crystal  symmetry  system  method  computed band gap [eV]
SrMnSbF  P4/nmm, no. 129  biaxial ε_∥ = +0.75%, (001) plane  r2SCAN  0.92